{"compound": "monoclinic Hf3TiN2", "space_group": "Cc", "method": "PBE", "mean distance from the Ti site to its 3 nearest neighbours [Å]": 2.153}